Y6Pt3Al2Ga in C2; MS-PBEl (remark: doubtful: it includes the strain energy of another functional's geometry); ΔE_mix vs. Amm2 Y2PtAl and Amm2 Y2PtGa: -1.683 meV per atom